DFT results

## CaMgFe3Si3N8 [P-4]
r2SCAN meta-GGA results
formation energy per atom: -0.82 eV atom⁻¹

## 1T-HfSe2
r2SCAN+rVV10 results
bulk modulus K: 35 GPa

## CuNi2Fe [P4/mmm]
phonons alone in PBEsol, with the spins held in order, at 300 K results
electron-phonon resistivity ρe-ph at T = 300 K: 3.06 μΩ-cm
electronic mean free path ℓ (300 K, phonon scattering only): 47.3 nm

## CaZrSiF2 [P3m1]
HSE06 hybrid DFT results
calculated Eg: 1.18 eV

## Li2Te [P63/mmc]
MPB, on r2SCAN with the gap of HSE06 results
shortest wavelength with anomalous dispersion in a waveguide: 754 nm

## chalcopyrite InAgTe2, temperature: 300
derived from AMSET without the carriers' screening of phonons (r2SCAN's bands fitted to HSE06's, with spin-orbit coupling), and from the phonons' Boltzmann equation (r2SCAN+rVV10) results
figure of merit zT at 600 K and optimal electron doping, with κl scaled from its 300 K value: 0.46

## Ti2Hf7O9 [P-62m]
r2SCAN+U results
bulk modulus K: 221 GPa

## Zn3GeP2Se2 [P-4m2]
r2SCAN+rVV10 results
mean linear thermal expansion coefficient at 300 K within the full quasi-harmonic approximation (r2SCAN): 6.7 ppm/°C
absolute ratio of negative- to positive-Grüneisen mode contributions to thermal expansion at 300 K, calculated with r²SCAN: 14 %
min. directional CLTE (r2SCAN, 300 K): 6.0 ppm/°C
r2SCAN linear thermal expansion coefficient (LTEC) along the direction of maximum expansion at 300 K: 7.5 ppm/°C

## ordered W0.5Mo0.5S4 [Amm2], carriers: holes
HSE06 hybrid DFT results
mh* in the lightest direction (HSE06): 0.70 m0
assured hole density-of-states effective mass (HSE06): 1.36 m0
valence band complexity factor Nv*K* from HSE06: 1.3
assured p-type complexity factor at the HSE06 level: 1.3
minimum same-k energy spacing between the topmost valence band and the next near the valence band maximum in HSE06: 0.03 eV

## Mg4PdAu3 [Im-3m]
r2SCAN meta-GGA results
cell volume per atom: 17.0 Å3/atom

## AlHfTe3 [R-3]
r2SCAN meta-GGA results
bulk modulus K: 21 GPa

## CoFe3Pa2 [Cmcm]
r2SCAN meta-GGA results
net magnetization: 0.00 μB per atom

## CaAl3NO2F12 [R-3m]
r2SCAN+rVV10 results
formation energy per atom: -3.23 eV atom⁻¹

## BaLaAlGeO6 [F-43m], (110) surface
r2SCAN meta-GGA results
surface energy σ: 1.24 J m⁻²

## Sn2SrSb2 (0001) surface [R-3m]
r2SCAN+rVV10 results
surface energy σ: 0.35 J m⁻²

## Nb2ON2F [I4/mmm]
r2SCAN meta-GGA results
net magnetization: 0.00 μB per atom

## Lu3Sc2Ge3 [P63/mcm], spin-orbit: if heavy
Eliashberg theory (on r2SCAN's linear response, with PBEsol's spin-orbit correction) results
isotropic Eliashberg Tc (r2SCAN, SOC-corrected where applicable): 0.0 K
anisotropic Migdal–Eliashberg critical temperature Tc (r²SCAN, SOC-corrected where applicable): 0.0 K
EPC constant λ (r2SCAN, SOC-corrected where applicable): 0.22
r2SCAN logarithmically averaged phonon energy ħω_log, with the spin-orbit coupling correction if any: 17.1 meV
linear specific heat coefficient γel (r2SCAN, incl. any SOC correction): 12.61 mJ/(mol K²)
λ⟨ω²⟩: 90 meV²

## In2MgSe4 [R-3m]
r2SCAN+rVV10 results
cell volume per atom: 27.1 Å3/atom

## Nd2SrTe4 [P2/m]
HSE06 hybrid DFT results
remark: 4f levels left out
calculated Eg: 1.24 eV

## Al2Co2Si [P-3m1]
r2SCAN meta-GGA results
shear modulus G: 105 GPa
E-modulus: 263 GPa

## HfCuCsTe3 (011) surface [Cmcm]
r2SCAN+rVV10 results
surface energy σ: 0.40 J m⁻²

## AlBO3 [C2/c], temperature: 300
r2SCAN meta-GGA results
phonon thermal conductivity along the c axis at 300 K from r2SCAN Boltzmann transport calculations: 39.81 W/(m·K)

## ScSbO4 [I41md]
DD-r2SCANH with spin-orbit coupling results
calculated Eg: 4.06 eV

## TaMgN2 (001) surface [I41/amd]
r2SCAN meta-GGA results
workfunction: 2.63 eV